First-principles data

- amorphous form of InGaZnO₄, O atom (bonded to 1 In, 1 Ga and 1 Zn; 3.82 Å from the defect) at interstitial H (charge -1; as H on metal; nearest metals Ga at 1.6 Å, Ga at 2.1 Å, Zn at 3.3 Å, In at 3.3 Å and Ga at 3.3 Å): HSE06 on r²SCAN geometries (remark: such values missed their lab check; a learned potential made the glass; usually not the lowest form at this charge) ¹⁷O quadrupole coupling C_Q (eQV_zz/h) 3.71 MHz